- (010)-oriented Co2Pd4Si3 surface (space group Amm2), slab thickness = 10.3 Å: PBE density of states within about 0.2 eV of the Fermi energy 0.636 states/eV per atom, spin polarization near the Fermi level -41.87 %, largest on-site spin moment 0.892 μ_B
- B4N3P (space group Cm): HSE06@PBE computed band gap 2.17 eV
- (11-20)-oriented Cd3SSeTe surface (space group P3m1), slab thickness = 4.4 Å: PBEsol+D3(BJ) computed band gap 1.95 eV
- Mg2SiGeO6 (space group Cm): mBJ electron band mass 0.47 m₀